| Crystal | Case | Theory | Remark | Result |
|---|---|---|---|---|
| gas-phase ion-pair formation e⁻ + GaMe2F → GaMeF⁺ + CH3⁻ + e⁻ | - | PBE0-D3(BJ)//ωB97X-D3(BJ) | not checked against measurements | thermochemical reaction threshold ΔE(0 K) 10.48 eV |
| subsurface interstitial N under the Rh(111) surface | the most weakly bound atom of an adsorbed layer of 5.3 N atoms/nm² (3 per cell), with the others left on the surface, most stable site up to 2.15 Å deep | rev-vdW-DF2 | - | vertical position of N above the clean surface's outermost atoms -1.14 Å; N–Rh nearest-neighbour distance 1.83 Å; shortest distance from this nitrogen atom to another nitrogen atom of the layer 3.88 Å; N Bader charge -0.69 e |
| gas-phase dissociative electron attachment e⁻ + InMe(NHMe) → InMe⁻ + NHMe | - | ωB97M-V//ωB97X-D3(BJ) | not checked against measurements | thermochemical reaction threshold ΔE(0 K) 1.20 eV |
| gas-phase dissociative electron attachment e⁻ + MoCl(OMe) → Mo(OMe)⁻ + Cl | - | PBE0-D3(BJ)//ωB97X-D3(BJ) | not checked against measurements | thermochemical reaction threshold ΔE(0 K) 3.78 eV |
| gas-phase dissociation Ir(PMe3) → Ir + PMe3 | - | r²SCAN-D4//ωB97X-D3(BJ) | not checked against measurements; includes a large, rough spin-orbit shift | ΔE<sub>diss</sub>(0 K) 2.95 eV |
| RP-phase Sr<sub>3</sub>Zr<sub>2</sub>O<sub>7</sub> | (001) film at -2% biaxial strain, space group Cmc21, the ideal Ruddlesden-Popper cell's axes a ≤ b | DFT (LDA) | the same calculation in PBEsol on the r2SCAN+rVV10 structure missed its lab check | optical dielectric constant along the a axis 4.41; high-frequency dielectric constant along b 4.41; optical-frequency dielectric constant for E ∥ c 4.36 |
| SiO<sub>2</sub>(101) (α-cristobalite) with a trimethylsilyl (TMS) coverage of 2.4 nm⁻², bound through O, and an OH coverage of 2.4 nm⁻² | etch step (*O)Si(CH3)3 + HF(g) → (*O)SiF(CH3)2 + CH4(g) (HF replacing CH3), lateral cell area of 1.63 nm² | ωB97M-V//r²SCAN+rVV10 with a CCSD(T) cluster correction | r2SCAN+rVV10 missed its lab check on barriers | forward activation barrier starting from the adsorbed reactant 1.86 eV; transition-state energy vs. reactants at infinite separation 1.51 eV; backward barrier from the adsorbed product state 3.43 eV |
| amorphous phase of In-Ga-Zn-O with 1:4:1 cation stoichiometry | H atom (of a hydroxyl; nearest O at 0.969 and 2.33 Å; its O has Ga at 1.85 Å (which has 4 O), In at 2.22 Å (6 O)) at interstitial H (charge +1; as a hydroxyl; nearest metals Ga at 2.5 Å, In at 2.7 Å, Ga at 2.8 Å, In at 3.1 Å and Ga at 3.2 Å) | LAK on r²SCAN geometries | such values missed their lab check, which had only other elements; a learned potential made the glass | ²H QCC (C_Q) 0.287 MHz; asymmetry parameter η of the electric field gradient tensor 0.08 |